{"compound": "defect of charge +2 consisting of holes self-trapped as a peroxide in a loosely packed amorphous InGaZnO4 network of density 4.75 g/cm³", "system": "in the few-Å vicinity of a VBM O atom, initially threefold coordinated (Zn 1.91 Å, Zn 1.98 Å, In 2.06 Å), electron chemical potential at the CBM, w.r.t. the pristine film", "method": "HISS", "remark": "a learned potential made the glass; not checked against measurements, and a related check on crystals missed; one site in one model", "ΔEf (charge +2) [eV]": 4.76}
{"compound": "atomic H adsorbed on Ru(10-15) precovered with 1.8 PhEt per nm²", "system": "1.69 nm² cell, PhEt: ethylbenzene", "method": "RPBE//rev-vdW-DF2", "remark": "the same calculation in rev-vdW-DF2 missed its lab check on clean surfaces", "formation energy w.r.t. H2 gas [eV]": -0.40}
{"compound": "NH2 on Mo(110) with 8.9 preadsorbed Cl atoms per nm²", "system": "slab area 1.12 × 10⁻¹⁴ cm² per cell", "method": "optB88-vdW//rev-vdW-DF2", "remark": "the same calculation in rev-vdW-DF2 missed its lab check on clean surfaces", "formation energy (reference species: NH3(g), H2(g)) [eV]": -0.18, "adsorption energy penalty vs. the clean surface (positive = weaker binding) [eV]": 1.09}
{"compound": "CCHCC on the (211) surface of rhodium", "method": "rev-vdW-DF2", "remark": "this method missed its lab check", "formation energy (reference species: CH4(g), H2(g)) [eV]": 4.82}